Computed values

formula, space group, theory, result
KFe(SeO4)2, "C2/m, no. 12", r²SCAN+U, "m*_DOS (electrons) 10 m_0; conduction band effective density of states Nc at room temperature 8.3e+20 cm^-3; CB1–CB2 separation within the CBM spin channel 0.13 eV; hole effective mass 6.5 m_0; m*_DOS,h 7.1 m_0; effective DOS Nv (T = 300 K) 4.8e+20 cm^-3"
Tl2AcScTe4, "P2/m, no. 10", hybrid DFT (HSE06), theoretical minimum direct band gap 1.05 eV; theoretical electronic band gap Eg with SOC included 0.66 eV; theoretical lowest direct bandgap including spin-orbit interaction 0.92 eV
Pa2H5, "Ibam, no. 72", DFT (r2SCAN), hyperbolic spectral bandwidth Δ(ħω) 0.00 eV; interband ε2 averaged over 800–2500 nm 40
C8H7Co2O6P, "Cc, no. 9", r²SCAN+rVV10, shear modulus 14.4 GPa; Young's modulus 36.9 GPa; Poisson's ratio ν 0.28; volumetric mass density 2.51 g/cm^3; bulk modulus B 22.9 GPa; universal anisotropy index A^U 2.7
Rb4BiNp3S8, "R-3m, no. 166", r²SCAN+rVV10, magnetization 0.31 T
Y8InSb3Te4, "R-3m, no. 166", r²SCAN+rVV10, (ρλ)_max (worst transport axis) 31.2 ×10⁻¹⁶ Ω m²
YCuSi2, "Cmcm, no. 63", DFT (r2SCAN), C11 188 GPa; C12 73.7 GPa; C13 49.8 GPa; C22 219 GPa; C23 91.7 GPa; C33 196 GPa
C12H12Cl2CuN4O10, "P-1, no. 2", r²SCAN+rVV10, NN N–H separation 1.02 Å; NN C–H separation 1.08 Å; NN C–O separation 1.26 Å; NN C–N separation 1.31 Å; NN O–Cl separation 1.44 Å; NN Cu–O separation 1.93 Å